{"formula": "α-gallium(III) nitride", "case": "nickel in an interstitial position (Ni_i), charge +1, spin 1/2, about Cs symmetry, nucleus: Ga with 4 N at 1.90 to 2.04 Å and 1 Ni at 2.38 Å, 2.38 Å from the atom with the most spin", "xc": "DD-PBE0 on HSE06 geometries", "remark": "the sign means little, as η is near 1", "CQ(⁶⁹Ga) [MHz]": 28.4}